Calculated properties

Calculations on tetragonal Hg2Si2Sr (I4/mmm) with r²SCAN+D4 yield an electronic DOS in a window of about ±0.2 eV centered on the Fermi energy of 0.184 states/eV per atom.

With WC, we obtain for tetragonal Co2NbRu (P4/mmm) an electronic DOS in a window of about ±0.2 eV centered on the Fermi energy of 1.032 states/eV per atom and a mean carrier speed at the Fermi energy of 3.294 10⁵ m/s.

Calculations on tetragonal NbO4Zr (P-4m2) (-1.5% equibiaxial strain in (110)) with DFT-PBE yield an electronic DOS in a window of about ±0.2 eV centered on the Fermi energy of 0.645 states/eV per atom, a total energy per atom referenced to zero strain of 5.573 meV atom⁻¹ and an average in-plane stress (tensile positive) of -5.397 GPa.

Calculations on orthorhombic Al3IrNbRu4Ti (Amm2) (-1.5% equibiaxial strain in (100)) with DFT (r2SCAN) (remark: doubtful) yield an electronic DOS in a window of about ±0.2 eV centered on the Fermi energy of 0.356 states/eV per atom.

Calculations on B2 HgLa with PBE+D3 yield an electronic DOS in a window of about ±0.2 eV centered on the Fermi energy of 1.367 states/eV per atom, a mean carrier speed at the Fermi energy of 3.514 10⁵ m/s, a G_VRH of 19.82 GPa, a Young's modulus (Voigt–Reuss–Hill average) of 53.30 GPa, a stiffness matrix element C11 of 72.99 GPa and a stiffness matrix element C12 of 49.23 GPa.

Calculations on rhombohedral AsGaInN (R3m) (-1% equibiaxial strain in (0001)) with DFT (LDA) yield an electronic DOS in a window of about ±0.2 eV centered on the Fermi energy of 0.120 states/eV per atom.

With optB88-vdW, we obtain for orthorhombic Ag5CdSn2 (Pmm2) (under uniaxial strain of +2% in the [100] direction) an electronic DOS in a window of about ±0.2 eV centered on the Fermi energy of 0.271 states/eV per atom.

Calculations on trigonal Al2CuIr (P3m1) (using the NiCuAl2 cell parameters) with DFT (LDA) yield an electronic DOS in a window of about ±0.2 eV centered on the Fermi energy of 0.374 states/eV per atom and a mean carrier speed at the Fermi energy of 6.762 10⁵ m/s.

With SCAN, we obtain for rhombohedral Hf4N5Zr (R-3m) (under an applied pressure of 6 GPa) an electronic DOS in a window of about ±0.2 eV centered on the Fermi energy of 0.286 states/eV per atom.

With rSCAN, we obtain for rutile O2W (P42/mnm) an electronic DOS in a window of about ±0.2 eV centered on the Fermi energy of 0.285 states/eV per atom.

Calculations on tetragonal CaPbS6W2 (P4/mmm) with DFT-PBEsol (remark: doubtful) yield an electronic DOS in a window of about ±0.2 eV centered on the Fermi energy of 0.367 states/eV per atom.

With DFT (r2SCAN), we obtain for tetragonal Al2CuTi (P4/mmm) an electronic DOS in a window of about ±0.2 eV centered on the Fermi energy of 0.424 states/eV per atom and a mean carrier speed at the Fermi energy of 4.910 10⁵ m/s.

With optB88-vdW, we obtain for monoclinic Al6Ni2Rh (C2/m) (under an applied pressure of 15 GPa) (remark: doubtful) an electronic DOS in a window of about ±0.2 eV centered on the Fermi energy of 0.401 states/eV per atom.

With optB88-vdW, we obtain for orthorhombic Al3Ni2Pt (Fmm2) (under uniaxial strain of +2.4% in the [100] direction) an electronic DOS in a window of about ±0.2 eV centered on the Fermi energy of 0.390 states/eV per atom.

Calculations on cubic AlFe2Mo (Fm-3m) with DFT-PBEsol (remark: not the ground state) yield an electronic DOS in a window of about ±0.2 eV centered on the Fermi energy of 0.899 states/eV per atom, a mean carrier speed at the Fermi energy of 1.890 10⁵ m/s, a spin polarization near EF of 80.45 % and a largest single-site spin moment (m_max) of 0.447 μ_B.

With DFT-PBE, we obtain for β1-PdZn an electronic DOS in a window of about ±0.2 eV centered on the Fermi energy of 0.225 states/eV per atom and a mean carrier speed at the Fermi energy of 10.49 10⁵ m/s.

With rSCAN, we obtain for rhombohedral C3NTi4 (R-3m) an electronic DOS in a window of about ±0.2 eV centered on the Fermi energy of 0.195 states/eV per atom.

Calculations on trigonal AlIn5Pt3 (P3m1) with DFT-PBEsol yield an electronic DOS in a window of about ±0.2 eV centered on the Fermi energy of 0.378 states/eV per atom.

Calculations on cubic Be (Im-3m) with AM05 yield an electronic DOS in a window of about ±0.2 eV centered on the Fermi energy of 0.109 states/eV per atom.

With DFT-PBE, we obtain for tetragonal AlIn2O6Sc (P4/mmm) (under an applied pressure of 10 GPa) an electronic DOS in a window of about ±0.2 eV centered on the Fermi energy of 0.293 states/eV per atom.

With DFT (LDA), we obtain for HgSiSb2 (R3m) (at 3 GPa) an electronic DOS in a window of about ±0.2 eV centered on the Fermi energy of 0.378 states/eV per atom.

Calculations on orthorhombic CoGe3Hf3Pd2 (Amm2) with DFT (r2SCAN) yield an electronic DOS in a window of about ±0.2 eV centered on the Fermi energy of 0.549 states/eV per atom.

Calculations on NbWMo2 (P2/m) (+1% biaxial strain in the (001) plane) with WC yield an electronic DOS in a window of about ±0.2 eV centered on the Fermi energy of 0.475 states/eV per atom and a mean carrier speed at the Fermi energy of 7.053 10⁵ m/s.

With DFT-PBEsol, we obtain for In2GaSb3 (P3m1) (+1.5% biaxial strain in the (10-10) plane) an electronic DOS in a window of about ±0.2 eV centered on the Fermi energy of 0.039 states/eV per atom, a total energy per atom referenced to zero strain of 3.676 meV atom⁻¹ and an average in-plane stress (tensile positive) of 1.218 GPa.

Calculations on orthorhombic Ge2HfTi (Amm2) with DFT-PBE yield an electronic DOS in a window of about ±0.2 eV centered on the Fermi energy of 0.476 states/eV per atom and a mean carrier speed at the Fermi energy of 4.106 10⁵ m/s.

With WC, we obtain for hexagonal H2InNPb (P-6m2) (remark: doubtful) an electronic DOS in a window of about ±0.2 eV centered on the Fermi energy of 0.124 states/eV per atom.

With DFT-PBEsol, we obtain for L12 MnPt3 (Pm-3m) an electronic DOS in a window of about ±0.2 eV centered on the Fermi energy of 0.816 states/eV per atom, a spin polarization near EF of 29.80 %, a G_VRH of 107.2 GPa, a Young's modulus (Voigt–Reuss–Hill average) of 281.9 GPa, a stiffness matrix element C11 of 354.2 GPa and a stiffness matrix element C12 of 202.3 GPa.

With DFT (r2SCAN), we obtain for tetragonal O6RuSr2Ti (P4/mmm) (using the Sr2HfRuO6 cell parameters) an electronic DOS in a window of about ±0.2 eV centered on the Fermi energy of 0.183 states/eV per atom, a spin polarization near EF of -97.25 % and a largest single-site spin moment (m_max) of 1.461 μ_B.

Calculations on LiCaGa2 (F-43m) (on the lattice of LiCaPb2) with DFT-PBEsol yield an electronic DOS in a window of about ±0.2 eV centered on the Fermi energy of 0.678 states/eV per atom and a mean carrier speed at the Fermi energy of 5.668 10⁵ m/s.

With LAK, we obtain for tetragonal AgGaY2 (P4/mmm) an electronic DOS in a window of about ±0.2 eV centered on the Fermi energy of 0.590 states/eV per atom and a mean carrier speed at the Fermi energy of 4.093 10⁵ m/s.

Calculations on a 2D sheet of MoReS4 (using the MoReSe4 cell parameters) with DFT-PBE yield an electronic DOS in a window of about ±0.2 eV centered on the Fermi energy of 0.458 states/eV per atom.

With DFT-PBE, we obtain for orthorhombic C2CoFe (Pmc21) an electronic DOS in a window of about ±0.2 eV centered on the Fermi energy of 0.542 states/eV per atom, a spin polarization near EF of -19.48 % and a largest single-site spin moment (m_max) of 2.087 μ_B.